Crystal; Symmetry; Functional; Theoretical band gap [eV]
AuLiTe; Fddd; LDA; 1.26